First-principles data

formula, symmetry, case, functional, remark, result, expt.
scandium gallium nitride (Sc₅GaN₆), "P3̄m1, no. 164", -, r2SCAN, -, lattice constant a 3.159 Å; lattice constant c 15.33 Å, -
Nowotny–Juza lithium zinc phosphide, -, -, PBEsol, -, lattice constant a 5.686 Å, a = 5.779 Å (MgAgAs type)
ThAu intermetallic, "Cmcm, no. 63", -, r2SCAN, -, lattice constant a 3.849 Å; lattice constant b 11.80 Å; lattice constant c 4.594 Å, -
ordered CdS₀.₅Te₀.₅, "P3m1, no. 156", "Mn substituting for Cd (Mn_Cd) (next to 3 S and 1 Te), (0001) biaxial strain ε∥ = +3% (ordered-cell indexing), 1 of 18 sublattice sites", PBEsol, -, lattice constant a 4.477 Å; lattice constant c 6.915 Å; mean distance from the doped site to its 4 nearest neighbours 2.565 Å; change in volume per atom -0.622 %, -
indium gallium aluminum phosphide (In₂Ga₂AlP₅), "Cm, no. 8", -, PBEsol, -, lattice constant a 6.877 Å; lattice constant b 3.971 Å; lattice constant c 16.44 Å, -
β-silicon nitride, -, "O substituting for N (O_N) (site 2 of 2), substitution level 1/16", PBE, doubtful, lattice constant a 7.673 Å; lattice constant c 2.948 Å, -
ordered Ta₀.₇₅Nb₀.₂₅N, "Cmm2, no. 35", "S substituting for N (S_N) (next to 2 Nb and 4 Ta), 12.5% S doping", PBE, -, lattice constant a 5.888 Å; lattice constant b 6.012 Å; lattice constant c 5.202 Å; mean distance from the doped site to its 6 nearest neighbours 2.352 Å; change in volume per atom 5.329 %, -
niobium tungsten selenide (NbWSe₄), "P6̄m2, no. 187", "Ga substituting for W (Ga_W), substitution level 1/4", PBE+D3(BJ), -, lattice constant a 3.403 Å; lattice constant c 12.53 Å; mean distance from the doped site to its 6 nearest neighbours 2.611 Å; change in volume per atom 2.345 %, -
lithium zirconium antimonide (LiZr₂Sb₃), "P4̄m2, no. 115", -, PBEsol, -, lattice constant a 3.965 Å; lattice constant c 8.464 Å; density 6.921 g/cm³; mean distance to the nearest neighbour 2.878 Å; mean distance from Li to its 8 nearest neighbours 2.921 Å, -
ordered Sc₀.₅Al₀.₅N, "Cm, no. 8", "Sr substituting for Sc (Sr_Sc) (site 2 of 3), 16.7% Sr doping", PBE, -, lattice constant a 17.91 Å; lattice constant b 3.334 Å; lattice constant c 5.206 Å; mean distance from the doped site to its 4 nearest neighbours 2.429 Å; change in volume per atom 4.045 %, -
alumina, "R3m, no. 160", -, PBE, -, lattice constant a 3.040 Å; lattice constant c 17.53 Å; density 3.620 g/cm³; mean distance to the nearest neighbour 1.886 Å; shortest distance between two atoms 1.756 Å, "Al2O3 (hexagonal, R-3c): density = 3.99 g/cm³ (298 K)"
HfTiO4, Cm, "Nb substituting for Ti (6-fold site), 1 in 8", PBE, -, lattice constant a 12.90 Å; lattice constant b 3.916 Å; lattice constant c 6.829 Å; mean distance from the doped site to its 6 nearest neighbours 2.042 Å; change in volume per atom 0.917 %, -